First-principles data

PdSe2 in Pa-3, (001) surface, 6.1 Å film
functional: PET-MAD-S 1.6 (machine-learned potential)
E_surf: 0.23 J/m²

Ru, (10-10) film, about 9 Å thick, with Co for the outermost Ru
functional: DFT (LDA)
magnetization M: 0.27 μB per atom